First-principles data

AlN(10-10) passivated with one OH group on every outermost Al and one H atom on every outermost N, band of the Si-O stretch of O bonded to Al and Si (mixed with the Al-O stretch of O bonded to Al and Si; one mode per cell) at the reacting site after the step O-H* + SiMe3(NMe2) → O-SiMe3* + HNMe2, 0.9 nm² supercell; rev-vdW-DF2 (remark: the product may have lower forms); mean length of the stretching bonds: 1.658 Å